Computed values

* monoclinic In$_{4}$AlGaN$_{6}$ (indium aluminum gallium nitride) (space group Cm, #8), neutral N self-interstitial, 36-atom cell: r²SCAN calculated largest energy gap near the Fermi level 0.312 eV, calculated occupied-unoccupied gap 0.000 eV
* orthorhombic LiAg$_{3}$O$_{2}$ (lithium silver oxide) (space group Ibam, #72), neutral Li antisite on the Ag site (8-fold site), 24-atom cell: HSE06@PBE calculated largest energy gap near the Fermi level 1.732 eV, calculated occupied-unoccupied gap 1.732 eV
* TiSiC2 (space group P3m1): PBE calculated largest energy gap near the Fermi level 1.037 eV, calculated occupied-unoccupied gap 1.037 eV
* monoclinic ordered Sn$_{0.2}$Si$_{0.8}$C (space group Cm, #8), B atom occupying a C lattice site (site 5 of 5), 1 in 15: r²SCAN calculated largest energy gap near the Fermi level 1.343 eV, calculated occupied-unoccupied gap 0.000 eV
* NaCrO2 (space group C2/m), neutral O interstitial, 32-atom cell: PBEsol calculated largest energy gap near the Fermi level 1.427 eV, calculated occupied-unoccupied gap 1.427 eV
* SiGe (space group P21/m), neutral Ge interstitial, under +2% of biaxial strain in the (001) plane ({110} on the underlying cubic axes), 64-atom cell: PBE calculated largest energy gap near the Fermi level 0.279 eV, calculated occupied-unoccupied gap 0.000 eV [experimental value: Si0.5Ge0.5 (alloy, amorphous): optical gap = 1.45 eV (film, hydrogenated a-Si,Ge:H, about 50 at.% Ge, glow discharge, Tauc plot)]
* defect chalcopyrite ZnGa2S4 (space group I-4), Sb substituting for Zn, 1 in 5: LDA calculated largest energy gap near the Fermi level 1.326 eV, calculated occupied-unoccupied gap 0.136 eV
* monoclinic ordered Sn$_{0.25}$Ge$_{0.5}$Si$_{0.25}$O$_{2}$ (space group C2, #5), Ga atom occupying a Ge lattice site, 1 in 4: HSE06@PBE calculated largest energy gap near the Fermi level 2.841 eV, calculated occupied-unoccupied gap 1.424 eV, net magnetic moment of the simulation cell (spin only) 1 μB, maximum site-projected spin moment 0.263 μB